Formula  Symmetry  Case  Method  Computed minimum direct energy gap [eV]
BaGeO3  R-3  -0.5% biaxial strain in the (11-20) plane  HSE  5.390